Crystal & Space group & System & Theory & Change in net magnetic moment per vacancy [Bohr magnetons] \\
\hline
PbTeO$_3$ (lead tellurite) & No. 76 & neutral point defect $\mathrm{Va_{O}}$ & r²SCAN+rVV10 & 0.00 \\
VCaSiO$_5$ & No. 14 & neutral point defect $\mathrm{Va_{Si}}$ & r²SCAN+U & 0.00 \\